crystal  symmetry  case  method  result  experiment
Cd3 Mn1  P4/mmm  -  PBE  mean atomic volume 19.9 Å³/atom  -
Hf5Zr2C7  C2/m  -3% biaxial strain in the (100) plane, other dimensions held  PBEsol  calculated bandgap 0.00 eV  -
γ-silicon nitride  Fd-3m  -  r²SCAN  lattice parameter a 7.730 angstrom; volumetric mass density 4.034 g/cm^3; mean NN distance 1.803 angstrom; min. Si–1NN distance 1.773 angstrom; longest Si–neighbour distance in the first coordination sphere 1.877 angstrom  a = 7.738 Å (spinel-type high-pressure modification), density 3.93 g/cm³ (γ, structural data)
C5 Ta3 Ti1 W1  Imm2  -  PET-MAD-S 1.6 (machine-learned potential)  heat of formation -0.64 eV atom⁻¹  -